First-principles data

r2SCAN run on Sc6RuGe2 (space group P-62m) finished: electrons per atom (filled shells, Ge 4p) = 3.5, band centre from the Fermi level (filled shells, Ge 4p) = -2.45 eV
r2SCAN run on monoclinic Zn₂Au₆Ag (space group No. 12) finished: electrons per atom (filled shells, Ag 4d) = 9.9, band centre from the Fermi level (filled shells, Ag 4d) = -4.87 eV, electrons per atom (filled shells, Au 5d) = 9.8, band centre from the Fermi level (filled shells, Au 5d) = -4.60 eV, electrons per atom (filled shells, Zn 3d) = 10, band centre from the Fermi level (filled shells, Zn 3d) = -7.72 eV
r2SCAN run on orthorhombic Sn₃InNb₁₂ (space group No. 47) finished: electrons per atom (filled shells, Sn 5s) = 1.2, band centre from the Fermi level (filled shells, Sn 5s) = -8.32 eV, electrons per atom (filled shells, Sn 5p) = 2.8, band centre from the Fermi level (filled shells, Sn 5p) = -3.18 eV
r²SCAN+rVV10 run on monoclinic RhTlF₆ (space group No. 12) finished: electrons per atom (filled shells, F 2p) = 5.5, band centre from the valence band top (filled shells, F 2p) = -4.27 eV